a-InGaZnO4 obtained at a quenching rate of 270 K ps⁻¹, In atom (neighbours O at 2.11, 2.12, 2.12, 2.17 and 2.21 Å; nearest metal Zn at 3.13 Å; 4.8 Å from the defect) at an O vacancy (charge +1; the missing O was bonded to 1 In, 1 Ga and 2 Zn; nearest metals Ga at 1.9 Å, In at 2.2 Å, Zn at 2.4 Å, Zn at 2.6 Å and Ga at 3.4 Å) by HSE06 on r²SCAN geometries (remark: a learned potential made the glass; this form is never the stable one in HSE06) -> s-projected atomic spin population (PAW sphere) 0.002 electrons, on-site p spin magnetisation within the PAW radius 0.001 electrons, on-site d spin population (PAW sphere) 0.001 electrons